First-principles data

| compound | case | method | remark | mean Bader charge of the interlayer's W atoms [e] | mean Bader charge of the interlayer's C atoms [e] |
|---|---|---|---|---|---|
| hcp Ru(0001) / about 10 Å of melt-quenched W₂C / hcp Ru(0001) junction | the lowest in energy of 3 small samples, listed from the bottom up, close-packed rows parallel | DFT-r2SCAN | a learned potential made the glass; the film has reacted with the leads | 0.76 | -1.42 |